hydroxylated monoclinic ZrO2(-111), with 4.5 bridging OH per nm², carrying the product of O-H* + MoO2(acac)2 → O-MoO2(acac)* + Hacac, reaction MoO2(acac)* + H2 → MoHO(OH)(acac)*, 1.33 nm² cell | r2SCAN+rVV10 | Bader charge of the reacting Mo atom at the transition state: 2.72 e | Bader charge of the reacting O atom at the transition state: -1.09 e